Simulation summary

HSE06@PBE run on (11-20)-oriented MgCdZnO3 surface (space group No. 156), thickness t = 5.0 Å finished: calculated smallest direct gap = 2.972 eV
DFT (r2SCAN) run on ScSbSe2Te (space group No. 160), two-dimensional structure, 2-layer finished: calculated band gap = 0.0 eV